DFT results

C-for-O substitution in the TiN(001)/a-HfO2/TiN(001) stack, 8.3 Å from the electrode's outer plane at interface 1, in the amorphous HfO2, at a site bonded to 3 Hf, 8.6×10¹³ per cm² by LAK (remark: one site in one model; includes a wider rearrangement of the stack; a lone defect's would differ; not checked against measurements) => formation energy at the electrode's Fermi level (against graphite and O2 molecules) 6.12 eV